Simulation summary

We ran DD-PBE0 on a-In-Ga-O (In:Ga = 1:5) containing an H_i defect (mean over sites, Fermi level at the conduction band minimum, against ½H2) (remark: a learned potential made the glass; not checked against measurements; some of its traps are shallow in r2SCAN, and may ionise in a larger cell) and found that its formation energy of the defect in the -1 charge state is 0.05 eV.

We ran HSE06 on a-InGaZnO (In:Ga:Zn = 3:1:2) with one O atom replaced by N (n-type limit (EF at the CBM), ½N2 and ½O2 reservoirs, O site with pre-defect bonds to In of 2.08, 2.16, 2.20 and 2.28 Å) (remark: a learned potential made the glass; not checked against measurements, and a related check on crystals missed; a single hole may be bound too weakly; one site in one model) and found that its formation energy of the defect in the 0 charge state is 4.89 eV.

We ran HISS on N_O in a-InGaZnO4 (cooling rate 3 K/ps) (where the host O had bonds of 1.84 Å to Ga and 2.06 and 2.12 Å to In, Fermi level at the bottom of the conduction band, with respect to 1/2 N2 and 1/2 O2) (remark: a learned potential made the glass; not checked against measurements, and a related check on crystals missed; one site in one model) and found that its formation energy of the defect in the +1 charge state is 6.50 eV and its formation energy of the defect in the -1 charge state is 3.39 eV.

We ran rev-vdW-DF2 on MoI2 adsorbed on the Mo(110) surface precovered with 10.7 × 10^14 N atoms/cm² (periodic surface cell of 1.12 square nanometres) (remark: this method missed its lab check on clean surfaces; the surface itself rearranges; the layer has a lower arrangement that the search missed) and found that its E_form (ref. Mo(s), HI(g), H2(g)) is -3.30 eV.

When SiHCl2 adsorbed on Ti5Si3(0001) exposing both Si and Ti atoms is calculated with r2SCAN+rVV10//rev-vdW-DF2 (remark: the same calculation in rev-vdW-DF2 missed its lab check; run without spin, with rev-vdW-DF2's change with spin added; the program warned about an electronic state; some starts fell apart, so it may be short-lived), the energy of formation from HCl(g), SiH4(g) and H2(g) is -4.31 eV.

We ran rev-vdW-DF2 on SiCl2SiCl3 adsorbed on Si-terminated IrSi(011) (axes b < a < c) (remark: this method missed its lab check; some starts fell apart, so it may be short-lived) and found that its energy of formation from HCl(g), SiH4(g) and H2(g) is -5.79 eV.

We ran HISS on interstitial O in amorphous In-Ga-Zn oxide (In:Ga:Zn = 2:1:2) (at a site where it rests at charge 0 as a peroxide ion, with O bonded to Zn at 1.99 Å, Zn at 1.99 Å, and O bonded to Zn at 1.96 Å, In at 2.24 Å, Fermi level at the conduction band minimum, against ½O2) (remark: a learned potential made the glass; not checked against measurements, and a related check on crystals missed; one site in one model) and found that its formation energy of the defect in the 0 charge state is 0.29 eV and its formation energy of the defect in the -2 charge state is -1.47 eV.

When AlH[CH3C(NCH3)2] adsorbed on Al/Ni-terminated NiAl(110) (Me-amd: N,N'-dimethylacetamidinate) is calculated with rev-vdW-DF2 (remark: this method missed its lab check), the E_f (vs. Al(s), CH4(g), NH3(g), H2(g)) is 2.09 eV.

We ran r2SCAN+rVV10//rev-vdW-DF2 on SiCl2CH3 adsorbed on NiSi(111) exposing both Ni and Si atoms (remark: the same calculation in rev-vdW-DF2 missed its lab check) and found that its formation energy with CH4(g), SiH4(g), HCl(g) and H2(g) as reference species is -2.77 eV.

When a neutral tantalum monovacancy (V_Ta) in TaN [#189] (rich limits from the elemental reference phases or the onset of spontaneous vacancy formation, neglecting secondary compound phases) is calculated with RPBE on r2SCAN geometries (remark: not checked against measurements), the formation energy in the Ta-rich limit is 2.15 eV and the formation energy in the N-rich limit is 0.19 eV.

When adsorbed CH3NC(CH3)(O)NCH3 on Cu(111) is calculated with r2SCAN+rVV10//rev-vdW-DF2 (remark: the same calculation in rev-vdW-DF2 missed its lab check), the formation energy with CH4(g), NH3(g), H2O(g) and H2(g) as reference species is 5.83 eV.

When IrO(CH2CHCH2) adsorbed on Ir(211) is calculated with r2SCAN+rVV10//rev-vdW-DF2 (remark: the same calculation in rev-vdW-DF2 missed its lab check), the E_f (vs. Ir(s), CH4(g), H2O(g), H2(g)) is 2.11 eV.

We ran rev-vdW-DF2 on chain-C6 adsorbed on Ru(10-15) (chain-C6: a chain of bare carbon atoms) (remark: this method missed its lab check) and found that its ΔE_form (ref. CH4(g) and H2(g)) is 7.69 eV.

We ran HISS on an interstitial H2O (molecular or as 2 OH) in a-In-Ga-Zn-O with In:Ga:Zn = 2:1:3 (at a site beside a void where it rests at charge 0 as two hydroxyls, with O bonded to Zn at 2.16 Å, In at 2.19 Å, Zn at 2.29 Å, and O bonded to Zn at 2.02 Å, Zn at 2.16 Å, In at 2.16 Å, Fermi level at the conduction band minimum, against water vapour) (remark: a learned potential made the glass; not checked against measurements, and a related check on crystals missed; without dispersion; one site in one model) and found that its formation energy of the defect in the 0 charge state is -1.73 eV.

We ran r2SCAN+rVV10//rev-vdW-DF2 on N(CH3)2 adsorbed on Si-terminated tetragonal MoSi2(112) (remark: the same calculation in rev-vdW-DF2 missed its lab check) and found that its energy of formation from CH4(g), NH3(g) and H2(g) is 0.79 eV.

When an O vacancy holding one H in amorphous Ga-Zn oxide (Ga:Zn = 2:1) (mean over sites, Fermi level at the conduction band minimum, against ½O2 and ½H2) is calculated with HISS (remark: a learned potential made the glass; not checked against measurements; some of its traps are shallow in r2SCAN, and may ionise in a larger cell), the formation energy of the defect in the -1 charge state is 4.39 eV.

We ran r2SCAN+rVV10//rev-vdW-DF2 on ScCl adsorbed on the Al/Sc-terminated (111) surface of Al3Sc precovered with Al at 13.8 nm⁻² (periodic surface cell of 1.16 square nanometres) (remark: the same calculation in rev-vdW-DF2 missed its lab check on clean surfaces) and found that its E_form (ref. Sc(s), HCl(g), H2(g)) is -1.98 eV and its E_ads − E_ads(clean surface), positive if weaker is 0.50 eV.

We ran r2SCAN on F at an interstitial site in amorphous In-Ga-Zn oxide (In:Ga:Zn = 10:1:1 at. ratio) (site of a threefold-coordinated fluoride anion at charge -1, F–In distances of 2.14, 2.52 and 2.54 Å, Fermi energy at the conduction band edge, with respect to ½F2) (remark: a learned potential made the glass; not checked against measurements; one site in one model) and found that its formation energy of the defect in the -1 charge state is -3.20 eV.

When SiFI adsorbed on Si-terminated TaSi2(10-12) is calculated with RPBE//rev-vdW-DF2 (remark: the same calculation in rev-vdW-DF2 missed its lab check), the formation energy with HF(g), SiH4(g), HI(g) and H2(g) as reference species is -1.65 eV.

When a-Ga-Zn-O (Ga:Zn = 1:2) containing an O_i defect (peroxide dumbbell when relaxed at charge 0, O–Ga 1.89 Å and O–Zn 2.03 Å at one end, O–Zn 2.05/2.23/2.24 Å at the other, εF at CBM, vs. ½O2) is calculated with HISS (remark: a learned potential made the glass; not checked against measurements, and a related check on crystals missed; one site in one model), the formation energy of the defect in the 0 charge state is 0.64 eV and the formation energy of the defect in the -2 charge state is -2.98 eV.

When an interstitial O2 molecule in amorphous In-Ga-Zn oxide (In:Ga:Zn = 1:3:2) (at a site beside a void where it rests at charge 0 as a triplet O2 molecule, with O bonded to no metal, and O bonded to no metal, Fermi level at the conduction band minimum, against O2 gas) is calculated with HSE06 (remark: a learned potential made the glass; not checked against measurements, and a related check on crystals missed; without dispersion; one site in one model), the formation energy of the defect in the 0 charge state is 0.83 eV, the formation energy of the defect in the -1 charge state is 0.59 eV and the formation energy of the defect in the -2 charge state is 0.14 eV.

We ran r2SCAN on N_O in amorphous In-Ga oxide (In:Ga = 3:1) (O site, d(O–Ga) = 1.93, 1.93 Å and d(O–In) = 2.13 Å in the pristine structure, EF = E_CBM, chemical potentials from ½N2 and ½O2) (remark: a learned potential made the glass; not checked against measurements, and a related check on crystals missed; a single hole may be bound too weakly; one site in one model) and found that its formation energy of the defect in the 0 charge state is 4.46 eV.

We ran HSE06 on N_O in amorphous In-Zn oxide (In:Zn = 1:1) (site: O, original neighbors: Zn 1.93 Å, Zn 1.95 Å, In 2.05 Å, Zn 2.18 Å, Fermi level: CBM, reference states: ½N2 and ½O2) (remark: a learned potential made the glass; not checked against measurements, and a related check on crystals missed; a single hole may be bound too weakly; one site in one model) and found that its formation energy of the defect in the 0 charge state is 4.83 eV.

When interstitial O in amorphous In2O3 (at a site where it rests at charge 0 as a peroxide ion, with O bonded to In at 2.12 Å, In at 2.20 Å, and O bonded to In at 2.17 Å, In at 2.21 Å, Fermi level at the conduction band minimum, against ½O2) is calculated with r2SCAN (remark: a learned potential made the glass; not checked against measurements, and a related check on crystals missed; a single hole may be bound too weakly; one site in one model), the formation energy of the defect in the -1 charge state is 0.77 eV.

We ran rev-vdW-DF2 on adsorbed CNC(CH3)(O)NC on Rh(111) (remark: this method missed its lab check) and found that its formation energy with CH4(g), NH3(g), H2O(g) and H2(g) as reference species is 6.28 eV.

We ran RPBE//rev-vdW-DF2 on SiHCH3 adsorbed on Si-terminated tetragonal WSi2(112) (remark: the same calculation in rev-vdW-DF2 missed its lab check) and found that its energy of formation from CH4(g), SiH4(g) and H2(g) is 0.10 eV.

When Ti(C6H6) adsorbed on the Si-terminated C54-TiSi2(111) surface precovered with 17.6 Si atoms/nm² (periodic surface cell of 1.82 square nanometres) is calculated with RPBE//rev-vdW-DF2 (remark: the same calculation in rev-vdW-DF2 missed its lab check on clean surfaces; the surface itself rearranges; the layer rearranges into a lower form than its reference; an adsorbed state may be short-lived; the layer is metastable), the E_form (ref. Ti(s), CH4(g), H2(g)) is 6.09 eV.

When Cl at an interstitial site in amorphous In-Ga-Zn oxide (In:Ga:Zn = 1:2:1 at. ratio) (position occupied in the -1 charge state by chloride, with In–Cl bond distances of 2.57 and 2.82 Å, εF at the CBM, Cl chemical potential taken from ½Cl2) is calculated with r2SCAN (remark: a learned potential made the glass; not checked against measurements; one site in one model), the formation energy of the defect in the -1 charge state is -1.32 eV.

When Ir(CH2CHCH2)2 adsorbed on IrAl(110) exposing both Al and Ir atoms is calculated with RPBE//rev-vdW-DF2 (remark: the same calculation in rev-vdW-DF2 missed its lab check; a bond is so stretched that an adsorbate may be little more than its pieces; some starts fell apart, so it may be short-lived), the E_form (ref. Ir(s), CH4(g), H2(g)) is 7.26 eV.

We ran RPBE//rev-vdW-DF2 on CCN/RuSi(110) (CsCl-type, Ru/Si-terminated) (remark: the same calculation in rev-vdW-DF2 missed its lab check) and found that its energy of formation from CH4(g), NH3(g) and H2(g) is 5.22 eV.

We ran HSE06 on H_i near the a-HfO2/a-InGaZnO4 interface (1.9 Å into the amorphous InGaZnO4 from interface 1, bonded to 1 O at charge +1, bonded to 1 O at charge -1, Fermi level at the VBM of amorphous InGaZnO4, against H2 molecules) (remark: one site in one model; the H stays a proton, with its electrons on the stack's own atoms; not checked against measurements) and found that its formation energy, charge state -1 is 3.48 eV.

When Ru(C2H5)F4 adsorbed on the Al-terminated RuAl(100) surface is calculated with r2SCAN+rVV10//rev-vdW-DF2 (remark: the same calculation in rev-vdW-DF2 missed its lab check), the E_f (vs. Ru(s), CH4(g), HF(g), H2(g)) is -3.82 eV.